First-principles data

When the Σ3 (441)/(225)[1-10] ATGB in CsCl-type NiAl is calculated with DFT (PBEsol) (remark: not checked against measurements; a lower structure may exist), the γ_GB is 0.754 J m⁻².
When the (22-45) twin interface in TaN (WC type) is calculated with DFT (PBEsol) (remark: not checked against measurements; a lower structure may exist), the γ_GB is 3.430 J m⁻².
When the (41-53) twin boundary in hcp Ru is calculated with RPBE (remark: the same calculation in r2SCAN missed its lab check), the γ_GB is 2.004 J m⁻².
When the asymmetric 48.9° grain boundary (1 -4 0)/(-10 -2 7) (Σ51) in CsCl-type IrAl is calculated with RPBE (remark: not checked against measurements), the γ_GB is 1.42 J m⁻².
We ran RPBE on the Σ27 (552)[1-10] symmetric tilt grain boundary in fcc Rh (remark: the same calculation in r2SCAN missed its lab check) and found that its γ_GB is 1.216 J m⁻².
When the Σ13 (510)[001] symmetric tilt grain boundary in fluorite CoSi2 is calculated with DFT (PBEsol) (remark: not checked against measurements; may include another fault beside the boundary; a lower structure may exist; may depend on the cell's size), the γ_GB is 1.170 J m⁻².
We ran RPBE on the Σ53 (6-41)[11-2] symmetric tilt grain boundary in bcc W (remark: the same calculation in r2SCAN missed its lab check) and found that its γ_GB is 2.558 J m⁻².
When the asymmetric 46.4° grain boundary (12 -11 5)/(16 -3 -5) (Σ29) in fcc Ir is calculated with DFT (r2SCAN) (remark: not checked against measurements), the γ_GB is 1.91 J m⁻².
When the Σ9 (11 11 -1)/(-1-11)[1-10] asymmetric tilt grain boundary in fcc Cu is calculated with DFT (PBEsol) (remark: the same calculation in r2SCAN missed its lab check), the γ_GB is 0.921 J m⁻².
When the β-Sn (552)[1-10] symmetric tilt grain boundary is calculated with RPBE (remark: the same calculation in r2SCAN missed its lab check; may depend on the cell's size; the boundary is a wide layer), the γ_GB is 0.199 J m⁻².
We ran DFT (PBEsol) on the asymmetric 48.6° grain boundary (2 -5 0)/(-14 -1 8) (Σ87) in CsCl-type RuAl (remark: not checked against measurements) and found that its γ_GB is 1.87 J m⁻².
When the asymmetric 50.1° grain boundary (2 -3 0)/(-2 8 -7) (Σ39) in L12 Ni3Si is calculated with RPBE (remark: not checked against measurements), the γ_GB is 1.21 J m⁻².
When the Σ9 (110) twist grain boundary in fcc Al is calculated with DFT (r2SCAN) (remark: this method missed its lab check), the γ_GB is 0.739 J m⁻² and the excess volume per unit area is 0.43 Å.
When the non-symmetric (7 -5 10)/(3 -1 22) boundary between C11b MoSi2 crystallites misoriented by 64° is calculated with DFT (PBEsol) (remark: not checked against measurements), the γ_GB is 2.35 J m⁻².
We ran DFT (PBEsol) on the Σ3 (22-1)/(001)[1-10] asymmetric tilt grain boundary in diamond-cubic Ge (remark: not checked against measurements) and found that its γ_GB is 0.442 J m⁻².
We ran hybrid DFT (HSE06) on the Σ7 (111) twist grain boundary in diamond-cubic Si (remark: not checked against measurements; may depend on the cell's size) and found that its γ_GB is 0.584 J m⁻².
When the Σ13 coincidence site lattice (320)[001] symmetric tilt boundary in body-centred cubic Ta is calculated with DFT (PBEsol) (remark: the same calculation in r2SCAN missed its lab check), the γ_GB is 1.277 J m⁻².
When the Σ9 (221)[1-10] symmetric tilt grain boundary in fcc Ag is calculated with RPBE (remark: the same calculation in r2SCAN missed its lab check), the γ_GB is 0.361 J m⁻².
When the asymmetric 50.1° grain boundary (2 -3 0)/(-2 8 -7) (Σ39) in fluorite NiSi2 is calculated with RPBE (remark: not checked against measurements; a lower structure may exist; may depend on the cell's size), the γ_GB is 0.91 J m⁻².
When the Σ5 (430)/(100)[001] asymmetric tilt grain boundary in bcc Mo is calculated with DFT (r2SCAN) (remark: this method missed its lab check), the γ_GB is 2.156 J m⁻² and the excess volume per unit area is 0.25 Å.
When the symmetric tilt grain boundary on the (101) plane about the [010] axis in WSi2 (C11b structure) is calculated with DFT (PBEsol) (remark: not checked against measurements), the γ_GB is 0.749 J m⁻².
We ran RPBE on the Σ13 (320)[001] symmetric tilt grain boundary in fcc Au (remark: the same calculation in r2SCAN missed its lab check) and found that its γ_GB is 0.313 J m⁻².
When the (-111) twin boundary of monoclinic HfO2 is calculated with DFT (PBEsol) (remark: not checked against measurements), the γ_GB is 0.871 J m⁻².
When the Σ75 (7-51)[11-2] symmetric tilt grain boundary in rock-salt TiC is calculated with DFT (r2SCAN) (remark: not checked against measurements), the γ_GB is 2.368 J m⁻² and the excess volume per unit area is 0.26 Å.